Calculated properties

With r2SCAN meta-GGA, we obtain for K2Na3TlO4 (potassium sodium thallium oxide) (Pnnm, orthorhombic) a mean Bader basin volume (K) of 20.6 Å³, a mean Bader basin volume (Na) of 8.8 Å³, a mean Bader basin volume (Tl) of 21.4 Å³ and a mean Bader basin volume (O) of 20.0 Å³.
With r2SCAN+rVV10, we obtain for Cr1 Na1 P2 Se6 (C2, monoclinic) a mean Bader basin volume (Na) of 8.8 Å³, a mean Bader basin volume (Cr) of 11.3 Å³, a mean Bader basin volume (P) of 15.0 Å³ and a mean Bader basin volume (Se) of 31.6 Å³.
Calculations on Al1 Ni1 Pt2 Zn2 Zr3 (Amm2, orthorhombic) with r2SCAN meta-GGA yield a mean Bader basin volume (Zr) of 13.7 Å³, a mean Bader basin volume (Ni) of 19.1 Å³, a mean Bader basin volume (Pt) of 25.9 Å³, a mean Bader basin volume (Zn) of 15.2 Å³ and a mean Bader basin volume (Al) of 9.2 Å³.
Calculations on InGeIrO6 (P-31c) with r2SCAN meta-GGA yield a mean Bader basin volume (In) of 11.9 Å³, a mean Bader basin volume (Ge) of 6.1 Å³, a mean Bader basin volume (Ir) of 11.4 Å³ and a mean Bader basin volume (O) of 11.8 Å³.
Calculations on CsEuS2 (cesium europium sulfide) (R-3m, rhombohedral) with r2SCAN+rVV10 yield a mean Bader basin volume (Cs) of 36.5 Å³, a mean Bader basin volume (Eu) of 18.2 Å³ and a mean Bader basin volume (S) of 33.3 Å³.
With r2SCAN meta-GGA, we obtain for Ag4 Br1 F3 (Cmmm, orthorhombic) a mean Bader basin volume (Ag) of 18.2 Å³, a mean Bader basin volume (Br) of 24.3 Å³ and a mean Bader basin volume (F) of 12.5 Å³.
With r2SCAN+rVV10, we obtain for C12H15Cl2CoN4O (P-1) a mean Bader basin volume (Co) of 7.7 Å³, a mean Bader basin volume (C) of 10.3 Å³, a mean Bader basin volume (O) of 20.2 Å³, a mean Bader basin volume (N) of 11.5 Å³, a mean Bader basin volume (H) of 5.1 Å³ and a mean Bader basin volume (Cl) of 32.4 Å³.
With r2SCAN+rVV10, we obtain for Y6PtTe2 (yttrium platinum telluride) (P-62m, hexagonal) a mean Bader basin volume (Y) of 20.9 Å³, a mean Bader basin volume (Pt) of 37.3 Å³ and a mean Bader basin volume (Te) of 39.7 Å³.
With r2SCAN meta-GGA, we obtain for Fr2KYF6 (Fm-3m) a mean Bader basin volume (Fr) of 40.0 Å³, a mean Bader basin volume (K) of 18.4 Å³, a mean Bader basin volume (Y) of 12.1 Å³ and a mean Bader basin volume (F) of 17.4 Å³.
Calculations on the Y-Pt-Ga compound Y3Pt4Ga2 (C2/m, monoclinic) with r2SCAN meta-GGA yield a mean Bader basin volume (Y) of 14.7 Å³, a mean Bader basin volume (Pt) of 26.1 Å³ and a mean Bader basin volume (Ga) of 15.3 Å³.
With r2SCAN+rVV10, we obtain for C22H30O6S2 (P-1, triclinic) a mean Bader basin volume (C) of 9.2 Å³, a mean Bader basin volume (H) of 6.6 Å³, a mean Bader basin volume (O) of 16.4 Å³ and a mean Bader basin volume (S) of 6.7 Å³.
With r2SCAN meta-GGA, we obtain for Ba1 Ca1 Cu1 Ge1 Si2 (Fmmm, orthorhombic) a mean Bader basin volume (Ba) of 26.1 Å³, a mean Bader basin volume (Ca) of 15.4 Å³, a mean Bader basin volume (Cu) of 20.1 Å³, a mean Bader basin volume (Ge) of 27.7 Å³ and a mean Bader basin volume (Si) of 25.4 Å³.
With r2SCAN+rVV10, we obtain for La2Ir2Te (lanthanum iridium telluride) (P63/mmc, hexagonal) a mean Bader basin volume (La) of 22.3 Å³, a mean Bader basin volume (Ir) of 24.1 Å³ and a mean Bader basin volume (Te) of 43.9 Å³.
With r2SCAN meta-GGA, we obtain for La3Ni7Si4 (C2/m) a mean Bader basin volume (La) of 21.2 Å³, a mean Bader basin volume (Ni) of 14.3 Å³ and a mean Bader basin volume (Si) of 16.4 Å³.
With r2SCAN meta-GGA, we obtain for PrMgRh (Pnma) a mean Bader basin volume (Pr) of 22.3 Å³, a mean Bader basin volume (Mg) of 7.7 Å³ and a mean Bader basin volume (Rh) of 36.4 Å³.
Calculations on the Ca-Y-Zn compound CaY2Zn (P4/mmm, tetragonal) with r2SCAN meta-GGA yield a mean Bader basin volume (Ca) of 20.6 Å³, a mean Bader basin volume (Y) of 32.8 Å³ and a mean Bader basin volume (Zn) of 35.0 Å³.
Calculations on Au5As (Amm2) with r2SCAN meta-GGA yield a mean Bader basin volume (Au) of 18.0 Å³ and a mean Bader basin volume (As) of 16.9 Å³.
Calculations on ErAlGe (Cmcm) with r2SCAN meta-GGA yield a mean Bader basin volume (Er) of 16.5 Å³, a mean Bader basin volume (Al) of 14.7 Å³ and a mean Bader basin volume (Ge) of 27.8 Å³.
With r2SCAN meta-GGA, we obtain for the Co-Pd-Pt compound CoPd5Pt6 (Immm, orthorhombic) a mean Bader basin volume (Co) of 10.0 Å³, a mean Bader basin volume (Pd) of 14.0 Å³ and a mean Bader basin volume (Pt) of 16.4 Å³.
Calculations on ZrFeCoSi2 (zirconium iron cobalt silicide) (I-4m2, tetragonal) with r2SCAN meta-GGA yield a mean Bader basin volume (Zr) of 13.5 Å³, a mean Bader basin volume (Fe) of 13.0 Å³, a mean Bader basin volume (Co) of 13.2 Å³ and a mean Bader basin volume (Si) of 13.7 Å³.
Calculations on YNi8Si3 (yttrium nickel silicide) (C2/c, monoclinic) with r2SCAN meta-GGA yield a mean Bader basin volume (Y) of 13.8 Å³, a mean Bader basin volume (Ni) of 11.8 Å³ and a mean Bader basin volume (Si) of 11.8 Å³.
Calculations on Sc2Br3Cl (C2/m) with r2SCAN+rVV10 yield a mean Bader basin volume (Sc) of 12.2 Å³, a mean Bader basin volume (Br) of 33.8 Å³ and a mean Bader basin volume (Cl) of 29.3 Å³.
With r2SCAN meta-GGA, we obtain for the Hf-Co-Ni-Ga compound HfCoNiGa (F-43m, cubic) a mean Bader basin volume (Hf) of 12.8 Å³, a mean Bader basin volume (Co) of 13.9 Å³, a mean Bader basin volume (Ni) of 14.3 Å³ and a mean Bader basin volume (Ga) of 14.2 Å³.
Calculations on C18H26N2O10P2 (P-1, triclinic) with r2SCAN+rVV10 yield a mean Bader basin volume (C) of 9.4 Å³, a mean Bader basin volume (H) of 4.8 Å³, a mean Bader basin volume (P) of 3.5 Å³, a mean Bader basin volume (O) of 17.6 Å³ and a mean Bader basin volume (N) of 13.1 Å³.